DFT results

HSE06 predicts that Sc substituting for Zn in zinc-blende ZnS has a distance between Sc and its nearest neighbor S in the +1 charge state of 2.41 Å, a Δr(Sc) from the lattice site, q = +1 of 0.06 Å, a distance between Sc and its nearest neighbor S in the 0 charge state of 2.48 Å and a Δr(Sc) from the lattice site, q = 0 of 0.03 Å.